Computed values

Within r2SCAN+rVV10, a reconstruction of the clean β-phase Si3N4 (0001) face, with 2.7 N removed per nm² and 3 Br put in place of each (1.50 nm^2 surface supercell) (remark: a rebuilt layer, which a real surface needn't reach; from a provisional projection) is found to have an avg. ICOHP (Si–N back bonds, intact), before modification, surface Si binding 1 added Br of -7.54 eV and a ⟨ICOHP⟩ of intact Si–N backbonds, after modification, surface Si with 1 added Br of -8.01 eV.